[r2SCAN+rVV10] K2SiAs2 (space group Ibam): formation energy = -0.58 eV per atom
[r²SCAN] TbMn4Fe8 (space group #42): density = 7.62 g/cm³, energy above competing phases = 61 meV/atom, states at Fermi level = 0.69 per eV per atom
[r²SCAN] MnHfF6 (space group #225): volume = 17.3 Å³ per atom
[diffusion Monte Carlo on cohesion (with LDA's fixed nodes, against r2SCAN)] Li4TeO5 (space group #87): correction by diffusion Monte Carlo to the cohesive energy = -0.09 eV per atom
[r2SCAN+rVV10] NiHfSe4 (space group #194): volume = 22.1 Å³ per atom
[r²SCAN] NaTiHg (space group #11): formation energy = -0.13 eV per atom
[r2SCAN with spin-orbit coupling in second variation] Fe6SiAs2 (space group #189): orbital moment of the most magnetic atom in r2SCAN = 0.052 μB
[r²SCAN] Co4Pt5Sb (space group #83): magnetisation μ0M in r2SCAN = 0.76 T
[r²SCAN] SmAsS (space group Pnma): density = 6.49 g/cm³, energy above competing phases = -88 meV/atom, states at Fermi level = 0.01 per eV per atom
[r²SCAN] Ba3V4Ag3 (space group #12) (remark: the magnetic order is undecided): magnetic moment = 0.35 μB per atom
[r²SCAN] Nb3V2Mn7 (space group R3m), (10-11) surface: surface energy = 2.21 J/m²
[HSE06] YCrS3 (space group #62): calculated band gap = 1.34 eV
[r2SCAN+rVV10] InVTe3 (space group #15): density = 6.07 g/cm³, energy above competing phases = 136 meV/atom, cohesive energy = 3.39 eV/atom, states at Fermi level = 0.14 per eV per atom
[r²SCAN] Zr2Mn3Ga (space group #166): density = 6.86 g/cm³, energy above competing phases = 23 meV/atom, cohesive energy = 4.29 eV/atom, states at Fermi level = 0.71 per eV per atom
[diffusion Monte Carlo on cohesion (with LDA's fixed nodes, against r2SCAN)] K2BaMgI6 (space group #36): correction by diffusion Monte Carlo to the cohesive energy = 0.06 eV per atom
[r²SCAN] HfVZn2 (space group R3m) (remark: the magnetic order is undecided): magnetic moment = 0.15 μB per atom
[HSE06] LiMgCdAlTe4 (space group #82): calculated least direct gap = 2.81 eV
[r2SCAN+rVV10] HfWO5 (space group #2): formation energy = -2.95 eV per atom
[r²SCAN] Cs4LiMgFe2(CN)12 (space group #166), (10-14) surface plane: surface energy = 0.27 J/m²
[r²SCAN] DyFe4Si2 (space group Pnnm): volume = 14.2 Å³ per atom
[HSE06] wolframite-type manganese(II) molybdate: calculated least direct gap = 2.36 eV
[HSE06] CsAg(NO3)F (space group #187): calculated band gap = 3.68 eV
[r2SCAN+U] manganese(II) tetraborate (space group #31): largest atomic moment = 4.21 μB, magnetisation = 0.00 T, lead of parallel spins over the best other order = -1 meV per magnetic atom
[r2SCAN+U] olivine cobalt(III) phosphate: volume = 11.2 Å³ per atom
[r2SCAN+rVV10] CoRhBi (space group #63): density = 11.74 g/cm³, energy above competing phases = 273 meV/atom, cohesive energy = 4.31 eV/atom, states at Fermi level = 0.58 per eV per atom
[HSE06] BiRuO4 (space group #15): mean altermagnetic splitting in HSE06 = 0.145 eV
[r²SCAN] TiW2Mn2 (space group R-3m): largest atomic moment = 2.75 μB, magnetisation = 0.00 T, size of the spin polarisation at Fermi level = 0.00 %, lead of parallel spins over the best other order = -92 meV per magnetic atom
[r2SCAN+rVV10] Mg5In2S8 (space group P-3m1): volume = 19.5 Å³ per atom
[r²SCAN] Sr3Y2Sb4 (space group #62): density = 4.76 g/cm³, energy above competing phases = 112 meV/atom, cohesive energy = 3.85 eV/atom
[r²SCAN] Cr5Ge (space group R-3m): formation energy = 0.05 eV per atom
[r²SCAN] La5Al12 (space group #47): bulk modulus = 66 GPa
[r2SCAN+rVV10] BiNbO3 (space group #216): magnetic moment = 0.00 μB per atom